At the r2SCAN+rVV10 in VASP level, 3-hexyne adsorbed on bare Ru(0001) (coverage 0.99 per nm², intact) (remark: this method missed its lab check) shows an adsorption energy E_ads (negative = exothermic) of -3.59 eV. At the ωB97M-V//r2SCAN+rVV10 level, Ta(NtBu)(NEt2)3 adsorbed on amorphous Al2O3 with 7.2 OH per nm² (coverage 0.45 per nm², intact) (remark: not checked against measurements; one small patch, and a learned potential made the glass; the surface is metastable, as it has a lower form; at best metastable, as a reacted form is lower in r2SCAN+rVV10) shows an adsorption energy E_ads (negative = exothermic) of -1.44 eV. At the RPBE//rev-vdW-DF2 level, CH4 on CH-precovered Ir(111) (7.8 CH/nm²) (in-plane cell area 1.03 nm²) (remark: the same calculation in rev-vdW-DF2 missed its lab check on clean surfaces) shows an E_ads (negative if bound) of 0.06 eV and a ΔΔE_ads vs. clean surface (positive = weaker binding) of -0.03 eV. At the optB88-vdW//rev-vdW-DF2 level, BF3 adsorbed on Mo(111) (remark: the same calculation in rev-vdW-DF2 missed its lab check) shows an E_ads (negative if bound) of -1.23 eV and a formation energy w.r.t. HF(g) + BH3(g) + H2(g) of -5.46 eV. At the RPBE-D3//r2SCAN+rVV10 level, HNEtMe adsorbed on hydroxylated monoclinic HfO2(-111), with 2.3 terminal OH and 2.3 bridging OH per nm² (intact molecule, surface coverage 0.76 nm^-2) (remark: not checked against measurements) shows an adsorption energy E_ads (negative = exothermic) of -1.34 eV. At the RPBE//rev-vdW-DF2 level, Ru(CO)4 adsorbed on Ru/Si-terminated CsCl-type RuSi(110) precovered with 10.3 H per nm² (in-plane cell area 0.97 nm²) (remark: the same calculation in rev-vdW-DF2 missed its lab check on clean surfaces; the layer rearranges into a higher form than its reference, and a lower one may exist; it may split as it lands) shows an E_ads (negative if bound) of -1.32 eV and a ΔΔE_ads vs. clean surface (positive = weaker binding) of 0.53 eV. At the r2SCAN+rVV10//rev-vdW-DF2 level, Al(CH3CH(CH2)CH3)2(acac)/Al3Sc(111) (Al/Sc-terminated) (acac: acetylacetonate) (remark: the same calculation in rev-vdW-DF2 missed its lab check) shows an E_ads (negative if bound) of -1.70 eV and a formation energy ΔEf with respect to solid aluminum and gaseous CH4, H2O and H2 of 8.07 eV. According to ωB97M-V//r2SCAN+rVV10, HBr adsorbed on bare bixbyite In2O3(111) (coverage 0.56 per nm², intact) (remark: not checked against measurements; at best metastable, as a reacted form is lower in r2SCAN+rVV10) has an adsorption energy E_ads (negative = exothermic) of -0.49 eV. According to rev-vdW-DF2//r2SCAN+rVV10, MeOH adsorbed on hydroxylated monoclinic ZrO2(-111), with 4.5 bridging OH per nm² (intact molecule, surface coverage 0.75 nm^-2) (remark: not checked against measurements; a bond of the surface opens) has an adsorption energy E_ads (negative = exothermic) of -1.22 eV. At the RPBE-D3//r2SCAN+rVV10 level, AlMe2Cl adsorbed on AlN(0001), with NH2 on three in four of the top Al atoms and NH3 on the rest (intact molecule, surface coverage 1.00 nm^-2) (remark: not checked against measurements; the slab has an unscreened polarization field; counts from the monomer, though the vapour can be largely dimers) shows an adsorption energy E_ads (negative = exothermic) of -1.31 eV. According to r2SCAN+rVV10//rev-vdW-DF2, N2 adsorbed on the silicon-terminated (021) face of the C49 polymorph of TiSi2 (a axis shortest, b axis longest) (remark: the same calculation in rev-vdW-DF2 missed its lab check) has an E_ads (negative if bound) of -0.36 eV and a ΔEf [NH3(g)/H2(g) reference] of 1.62 eV. According to r2SCAN+rVV10, HfCl4 on the bare ZrN(100) surface (intact molecule, surface coverage 0.73 nm^-2) (remark: this method missed its lab check) has an adsorption energy E_ads (negative = exothermic) of -4.91 eV.